Calculated properties

monoclinic HfO2, oxygen–hafnium divacancy (Va_{O}–Va_{Hf}), charge -3, spin 1/2, on the O site with 3 Hf at a mean 2.08 Å, about C1 symmetry, nucleus: Hf with 6 O at 2.03 to 2.23 Å, with the most spin / DFT-HSE06 (remark: hardly checked against measurements for such a metal; the orbital term is left out, and may be large; the isotropic part lacks core polarization) / isotropic component of the ¹⁷⁷Hf hyperfine tensor 257 MHz / ¹⁷⁷Hf anisotropic hyperfine parameter b (A∥ = a + 2b) 15.0 MHz